zinc indium nitride (Zn3In2N4) (space group P6_3/mmc, No. 194) by r2SCAN+rVV10 → mean atomic volume 13.4 Å3/atom
hafnium silicide (Hf6Si) (space group I4/mcm, No. 140), no spin by r2SCAN → mean atomic volume 21.0 Å3/atom
gadolinium cobalt germanide (GdCoGe) (space group P4/nmm, No. 129) by r2SCAN → highest magnetic moment on any atom 7.08 μB, μ_0M 0.00 T, abs((N_↑ − N_↓)/(N_↑ + N_↓)) at E_F 0.00 %, E(lowest non-FM order) − E(FM) -7 meV per magnetic atom
potassium thallium bismuth fluoride (KTlBiF6) (space group Pmmm, No. 47) by derived from G₀W₀@HSE06 → band gap increase from HSE06 to G0W0 2.09 eV
strontium titanium oxide (SrTiO2) (space group P4/mmm, No. 123) by r2SCAN+U (remark: the magnetic order is undecided) → total magnetic moment per atom 0.03 μB per atom
vanadium manganese hydride (VMnH4) (space group P4/mmm, No. 123) by r2SCAN → bulk modulus K 108 GPa
zinc hafnium nitride (ZnHfN2) (space group I-42d, No. 122), no spin by r2SCAN → formation energy -1.09 eV atom⁻¹
CrPd5Ag4 intermetallic (space group R-3m, No. 166) by r2SCAN → shear modulus 48 GPa, tensile modulus 130 GPa